rhombohedral Li₂NbBiO₆ (R3̄) (+1.5% biaxial strain in the (0001) plane) was studied in SevenNet-0 (machine-learned potential), where its energy relative to the unstrained cell equals 2.872 meV/atom and its mean in-plane stress, positive in tension equals 2.595 GPa. orthorhombic ordered W₀.₅Mo₀.₅ (Ama2) (+2.4% uniaxial strain along [010], other dimensions held) was studied in EAM (force field), where its energy relative to the unstrained cell equals 13.02 meV/atom and its uniaxial stress, positive in tension equals 10.43 GPa. orthorhombic CdZnSSe (Pmm2) (+1.5% biaxial strain in the (100) plane) was studied in MACE-MPA-0 (machine-learned potential), where its energy relative to the unstrained cell equals 3.456 meV/atom and its mean in-plane stress, positive in tension equals 1.475 GPa. Within DFT-PBE, perovskite Ti₃AlN (+3% uniaxial strain along [110], other dimensions held) is found to have an energy relative to the unstrained cell of 7.253 meV/atom and a uniaxial stress, positive in tension of 5.346 GPa. C16 Zr2Ni (I4/mcm) (-0.8% biaxial strain in the (001) plane) was studied in EAM (force field), where its energy relative to the unstrained cell equals 1.131 meV/atom and its mean in-plane stress, positive in tension equals -1.263 GPa. Within DFT-PBEsol, NaSr2SiI (P4mm) (+2.25% shear strain between [100] and [001]) is found to have an energy relative to the unstrained cell of 0.126 meV/atom and a shear stress of 0.045 GPa. tetragonal SrCaRu₂O₆ (I4̄2m) (+3% uniaxial strain along [110], other dimensions held) was studied in PET-OMat-S (machine-learned potential), where its energy relative to the unstrained cell equals 8.148 meV/atom and its uniaxial stress, positive in tension equals 6.885 GPa. Within PET-OMAD-S (machine-learned potential), monoclinic Ba₂BiTaO₆ (-1% biaxial strain in the (001) plane) is found to have an energy relative to the unstrained cell of 1.761 meV/atom and a mean in-plane stress, positive in tension of -1.808 GPa.